Computed values

HfSnS₄ (Imma, #74) | GGA-PBEsol | K0: 41 GPa
PtPdTe₃Se, freestanding sheet | HISS+SOC (remark: doubtful) | E_vac − EF: 5.35 eV